DFT results

r2SCAN gives ordered InAl0.5Ga0.5O3 in R3, rhombohedral an electron effective mass of 0.26 m₀.
PBE gives a substitutional cadmium atom (Cd_Zn) in hcp Zn (4.17% Cd) a unit-cell edge length a of 2.663 Å, a length of lattice vector c of 5.024 Å, an average distance from the dopant site to its 12 nearest neighbors of 2.868 Å and a relative variation of the volume per atom of 2.986 %.